DFT results

the reaction Mo(N(CH3)2)2* + H* → Mo(N(CH3)2)* + HN(CH3)2* on Mo(110)
functional: harmonic transition-state theory on RPBE//rev-vdW-DF2
remark: the saddle is only one stage's, and another may be higher; DFT didn't follow the whole path
log10(k_f/s⁻¹) at 200 °C, per site at unit coverages: -4.5
log10(k_f/s⁻¹) at 300 °C, per site at unit coverages: -1.4
log10(k_f/s⁻¹) at 400 °C, per site at unit coverages: 0.8
log10 of the reverse rate constant in s⁻¹ at 300 °C, per site at unit coverages: 8.7

elementary step NCCN* + * → CCN* + N* on Rh(111)
functional: harmonic transition-state theory on rev-vdW-DF2
remark: this method missed its lab check on barriers
decadic logarithm of the forward rate coefficient in s⁻¹ at 200 °C: 5.5
decadic logarithm of the forward rate coefficient in s⁻¹ at 300 °C: 6.8
decadic logarithm of the forward rate coefficient in s⁻¹ at 400 °C: 7.7
log10 of the reverse rate constant in s⁻¹ at 300 °C, per site at unit coverages: -2.0

acac(ads) + HCOOH(ads) → Hacac(ads) + HCOO(ads) on Ru(0001), Hacac: acetylacetone (enol), acac: acetylacetonate
functional: harmonic transition-state theory on r²SCAN+rVV10//rev-vdW-DF2
remark: the same calculation in rev-vdW-DF2 missed its lab check on barriers
log10(k_f/s⁻¹) at 200 °C, per site at unit coverages: 13.0
log10(k_f/s⁻¹) at 300 °C, per site at unit coverages: 13.1
log10(k_f/s⁻¹) at 400 °C, per site at unit coverages: 13.1
log10 of the reverse rate constant in s⁻¹ at 300 °C, per site at unit coverages: 8.9

the reaction BHCl2* → BHCl* + Cl* on Ir(111)
functional: harmonic transition-state theory on r²SCAN+rVV10//rev-vdW-DF2
remark: the same calculation in rev-vdW-DF2 missed its lab check on barriers
decadic logarithm of the forward rate coefficient in s⁻¹ at 200 °C: 12.0
decadic logarithm of the forward rate coefficient in s⁻¹ at 300 °C: 12.2
decadic logarithm of the forward rate coefficient in s⁻¹ at 400 °C: 12.3
log10 of the reverse rate constant in s⁻¹ at 300 °C, per site at unit coverages: 7.3
log10 of the fraction of gas-phase collisions with the surface that lead to reaction at 300 °C: 0.0